{"compound": "yttrium indate", "space_group": "Pnma", "system": "(100) surface, slab thickness = 5.8 Å", "method": "r²SCAN", "conduction band minimum below the vacuum level [eV]": 3.50}